SnAuCu (space group I4/mmm), (001) in-plane biaxial strain of +1.5%
functional: hybrid DFT (HSE06)
atomic volume: 19 A^3/atom

Sn3SiO8 (space group C2)
functional: DFT (PBEsol)
density ρ: 3.337 g/cm³
mean nearest-neighbour (NN) spacing: 1.814 Å
unit-cell parameter a: 5.391 Å
unit cell dimension b: 13.37 Å
c-axis length: 7.561 Å
β (conventional cell): 110.7 degrees

BeO (space group F-43m), (110) in-plane biaxial strain of +1%
functional: HSE06+BSE
exciton binding energy (lowest direct state): 0.618 eV
lowest optically allowed excitonic transition energy: 8.602 eV
refractive index at 589 nm including excitonic effects: 1.824
lab value: unstrained BeO (hexagonal, P63mc): refractive index 1.72 (at 589 nm); unstrained BeO (wurtzite, P63mc): exciton binding energy 175 meV

SrGeNb2O8 (space group C2/m), -3% biaxial strain in the (001) plane
functional: DFT (LDA)
calculated E_gap: 3.9 eV

Au2CuLa4Ge (space group Pmm2)
functional: TM
near-Fermi-level density of states (DOS, window half-width ≈ 0.4 eV): 0.976 states/eV per atom

Cu4AgZr (space group F-43m)
functional: MACE-MPA-0 (machine-learned potential)
ΔHf: -0.2 eV atom⁻¹

CdZn4S3Se2 (space group R3m)
functional: DFT (r2SCAN)
CBM effective mass: 0.16 mₑ

HfRu2P2 (space group I4/mmm)
functional: PBEsol+DMFT
calculated E_gap: 0.0 eV

CuSiO3 (space group Pmma), -1.5% uniaxial strain along [010]
functional: LDA+U
remark: not the ground state
max. atomic spin moment ms: 0.695 μ_B

Li12Sb3As (space group Pm-3m)
functional: PET-OMat-S+D3(BJ) (machine-learned potential)
aggregate shear-wave velocity VS: 2.998 km s⁻¹
elastic-constant Debye temperature TD: 395.8 K

NiRhLu2 (space group P4/mmm)
functional: MS-PBEl
remark: doubtful
near-Fermi-level density of states (DOS, window half-width ≈ 0.2 eV): 0.472 states/eV per atom

AgCoSc2 (space group P4/mmm)
functional: SOGGA
calculated E_gap: 0.0 eV

MnSe (space group R-3m)
functional: DFT (PBEsol)
unit-cell parameter a: 3.750 Å
c-axis length: 9.141 Å
density ρ: 5.993 g/cm³
mean nearest-neighbour (NN) spacing: 2.647 Å
lab value: MnSe (cubic, Fm-3m): density 5.59 g/cm³ (288 K)

ZnPSe (space group Pmn21), in the CoPSe lattice
functional: vdW-DF2
near-Fermi-level density of states (DOS, window half-width ≈ 0.2 eV): 0.375 states/eV per atom

Ti3NiRh2 (space group P4/mmm)
functional: DFT (PBEsol)
ΔHf: -0.6 eV atom⁻¹

γ-InSe (space group R3m), P = 3 GPa
functional: HSE06+D3(BJ)
remark: doubtful: the k-points may have missed a band edge, or a crossing of bands
calculated E_gap: 1.3 eV
lab value: InSe (rhombohedral, R3m) at ambient pressure: band gap 1.32 eV (indirect)

Al2RhMo5 (space group P-4m2)
functional: SevenNet-0 (machine-learned potential)
frequency of the lowest Γ-point optical mode (negative values denote imaginary frequencies): 99.25 cm^-1

PbB2GeO6 (space group R-3), in the CaB2GeO6 lattice
functional: DFT (r2SCAN)
frequency of the lowest Γ-point optical mode (negative values denote imaginary frequencies): 113.8 cm^-1

IrCdNaH6 (space group F-43m)
functional: RPA@r2SCAN
ΔHf: -0.2 eV atom⁻¹

InGeS3 (space group C2/m), -3% (001) biaxial strain, out-of-plane dimension fixed
functional: optB86b-vdW
calculated min. direct gap: 1.198 eV

In3AgIrTi3 (space group P-6)
functional: BEEF-vdW
atomic volume: 19 A^3/atom

CuSrLiF6 (space group P312)
functional: SevenNet-0 (machine-learned potential)
elastic stiffness constant C44: 31.33 GPa
Poisson's ratio from the Hill-averaged bulk and shear moduli: 0.334
isotropic aggregate VP: 4.691 km s⁻¹
aggregate shear-wave velocity VS: 2.342 km s⁻¹
elastic-constant Debye temperature TD: 327.1 K

CuPd2Ca2 (space group Immm)
functional: SCAN+rVV10
near-Fermi-level density of states (DOS, window half-width ≈ 0.2 eV): 0.315 states/eV per atom

CdCu2SiO4 (space group C2/m)
functional: hybrid DFT (HSE06)
bulk modulus K: 149 GPa

ZnCo2V (space group I4/mmm)
functional: PET-OMat-S (machine-learned potential)
atomic volume: 12 A^3/atom

AlCoHf4 (space group I422)
functional: PBEsol+DMFT
calculated E_gap: 0.0 eV

Al5Sb3O3 (space group Pmm2)
functional: DFT (LDA)
atomic volume: 22 A^3/atom

CaNiAlSi2 (space group I-4m2)
functional: LAK
ΔHf: -0.4 eV atom⁻¹

BiMgRb (space group P4/nmm), (110) in-plane biaxial strain of -2.25%
functional: PET-OMat-S (machine-learned potential)
atomic volume: 36 A^3/atom

AgW2 (space group Fmmm)
functional: DFT (r2SCAN)
near-Fermi-level density of states (DOS, window half-width ≈ 0.2 eV): 0.663 states/eV per atom
Fermi velocity averaged over the Fermi surface: 5.336 10⁵ m/s

BeMg3N2O (space group P4/mmm)
functional: RPA@r2SCAN
ΔHf: -1.5 eV atom⁻¹

AlRu2Si2 (space group P-3m1)
functional: MACE-MPA-0 (machine-learned potential)
remark: without LO-TO splitting
highest optical phonon frequency at Γ: 344 cm^-1